Within r²SCAN, Ir migration by the interstitial mechanism in TiAlN2 (space group I41/amd) (an ordered alloy) (remark: not checked against measurements) is found to have an activation energy for migration in the [100] direction of 2.15 eV, a migration energy for three-dimensional diffusion of 2.39 eV and a highest saddle-point energy along the Ir diffusion path relative to bulk Ir of 11.55 eV. Within r2SCAN ΔSCF, an O atom (neighbours Ga at 1.97 Å (which has 5 O), In at 2.15 Å (6 O), Zn at 2.16 Å (4 O), Ga at 2.27 Å (5 O); 2.45 Å from the defect) at an O vacancy with one H 3.5 Å away (charge -1; as H on metal; the missing O was bonded to 1 Ga and 3 Zn; the metals nearest to the vacant site are Zn at 1.5 Å, Ga at 1.7 Å, Zn at 2.0 Å, In at 3.3 Å and Ga at 3.5 Å) in amorphous In-Ga-Zn oxide (In:Ga:Zn = 3:2:1) (remark: not checked against measurements; a learned potential made the glass; metals trap two of the electrons, and in HSE06 such forms are almost never as stable as charge +1; without the cell's charged background, about 0.2 eV higher per unit of positive charge) is found to have an O 1s binding energy relative to the average for oxygen in the defect-free film of -0.01 eV. the surface reaction SiH2I2(ads) → SiHI2(ads) + H(ads) on Co/Si-terminated CoSi(100) initially covered with CH2CHCH2 at 3.4 per nm² (lateral cell area: 1.17 nm²) was studied in r2SCAN+rVV10//rev-vdW-DF2 (remark: the same calculation in rev-vdW-DF2 missed its lab check on clean surfaces' barriers; the layer rearranges into a higher form than its reference, and a lower one may exist; the slab's lower magnetic state isn't used), where its reverse barrier height, Eb,rev, from products at infinite separation on the surface equals 0.14 eV and its apparent activation barrier, referenced to the gas-phase reactant equals -1.73 eV. Within r²SCAN, Sb on C's site in WC (space group P-6m2) (rich limits set by the pure elements or spontaneous vacancies, ignoring other compounds) (remark: not checked against measurements) is found to have a heat of solution of bulk antimony at the W-rich limit of 8.50 eV and a heat of solution of bulk antimony at the C-rich limit of 8.96 eV. HfSi growth by thermal ALD from sequential pulses of HfBr4 and Si3H8 on Si-terminated HfSi(210) (indexed with b < c < a) (doses: 10 Pa for 2 s then 100 Pa for 10 s, with 5 s purges) was studied in a mean-field microkinetic model on r2SCAN+rVV10//rev-vdW-DF2 (worse than guessing on published processes) (remark: this model missed its lab check; some by-products' volatility is assumed; no growth of HfSi; that may be false, as this functional puts deposition too far uphill), where its net per-cycle Hf growth at 100 °C equals 0.00 atoms/nm², its net per-cycle Si growth at 100 °C equals 0.00 atoms/nm², its net per-cycle Hf growth at 200 °C equals 0.00 atoms/nm², its net per-cycle Si growth at 200 °C equals 0.00 atoms/nm², its net per-cycle Hf growth at 300 °C equals 0.00 atoms/nm² and its net per-cycle Si growth at 300 °C equals 0.00 atoms/nm². A Ga atom (bonded to 5 O; 3.67 Å from the defect) at an O vacancy (charge 0; the missing O was bonded to 2 Ga; nearest metals Ga at 1.4 Å, Ga at 1.6 Å, Ga at 2.7 Å, Ga at 3.6 Å and Ga at 3.6 Å) in Ga2O3 with an amorphous structure was studied in LAK on r2SCAN geometries (remark: such values missed their lab check; a learned potential made the glass), where its gallium-71 quadrupolar coupling C_Q equals 13.5 MHz. A substitutional Rh impurity at the Ga site in Ga1 In1 O4 Zn1 (space group P2/m, monoclinic) (Ga and Zn ordered in rows, charge -1, spin 1/2, about Cs symmetry, nucleus: Rh with 5 O at 2.07 to 2.25 Å, part of the defect and with the most spin) was studied in HSE06 (remark: transition-metal guests' couplings missed their lab check; the orbital term is left out, and may be large), where its ¹⁰³Rh isotropic hyperfine coupling constant A_iso equals 6.95 MHz and its anisotropic ¹⁰³Rh hyperfine constant b (A∥ = a + 2b) equals -22.0 MHz. Within PBEsol ΔSCF on r2SCAN+rVV10 geometries, a C atom (in C5H7O2; bonded to O and 2 C; one of 2 alike) of reacted acetylacetone (enol) (split into C5H7O2 (on Al) and H (on O)) on hydroxylated α-Al2O3(1-102), with 4.1 terminal OH and 4.1 bridging OH per nm² (coverage 0.82 per nm²) (remark: other products may be lower) is found to have a C 1s binding energy (referenced to the vacuum level of the adsorbate-free surface, calibrated to one measured line) of 292.17 eV. atomic Ir adsorbed on Al/Ir-terminated IrAl(110) precovered with 3.9 I per nm² (lateral cell area: 1.02 nm²) was studied in rev-vdW-DF2 (remark: this method missed its lab check on clean surfaces), where its ΔE_form vs. Ir(s) equals 1.38 eV and its E_ads − E_ads(clean surface), positive if weaker equals -0.32 eV. Within r²SCAN, Bi diffusing by the vacancy mechanism in Ni3 Si1 (space group Pm-3m, cubic) (Bi on an Ni site next to an Ni vacancy, the lowest-energy complex having Bi shifted to Si's site, μ limits set by elemental references or spontaneous vacancies, other phases excluded) (remark: this method missed its lab check; an upper bound; diffusion in real samples may be far faster) is found to have an activation energy of diffusion with equilibrium vacancies, Ni-rich of 2.15 eV and an activation energy of diffusion with equilibrium vacancies, Si-rich of 1.57 eV. A substitutional Sc impurity at the Ga site complexed with the N self-interstitial in Ga1 N1 (0 charge state, slightly distorted from Cs to C1 symmetry) was studied in PBEsol at r2SCAN's lattice, where its N–N bond length at the defect equals 1.339 Å. Within HISS, an O vacancy with added S near the interface of amorphous SiO2 on amorphous InGaZnO4 (0.8 Å into the amorphous InGaZnO4 from interface 1) (remark: one site in one model; a lower structure may be missing; the passivant doesn't stay bonded at the defect; includes a wider rearrangement of the stack; an unsure charge correction; its depth differs with its charge; not checked against measurements) is found to have a passivation energy ΔE_pass relative to solid orthorhombic S8 (negative = exothermic), EF at midgap of amorphous InGaZnO4 of -3.93 eV and an E_pass for H2S passivation with H2 evolution, negative if exothermic, EF = midgap of amorphous InGaZnO4 of -3.43 eV.